Simulation summary

extra H atom at an interstitial site near the amorphous HfO$_2$/amorphous In$_2$O$_3$ interface, site in a-HfO$_2$ at 3.4 Å from interface no. 1, bound to 1 O in the +1 state and to 2 Hf in the -1 state by HSE (remark: one site in one model; shallow levels aren't counted; its depth differs with its charge) -> stable charge across the gap of amorphous In2O3 1 e